Simulation summary

1. clean GaAs(110) slab, surface Ga atom (bonded to 3 As, and to Cl and Zr of the adsorbate; 0.6 Å below the adsorbate-free surface's top heavy atom) beside intact adsorbed ZrCl4, coverage 0.74 per nm²: r2SCAN+rVV10 shortest Ga–As bond 2.37 Å, max. Ga-As bond distance 2.44 Å, Ga–Cl(ads) bond length 2.45 Å, Ga–Zr(ads) bond length 3.22 Å